hexagonal WSeTe in P6_3mc, freestanding sheet, 1 monolayer / rev-vdW-DF2 / direction-averaged hole mass mh (harmonic mean): 0.551 m0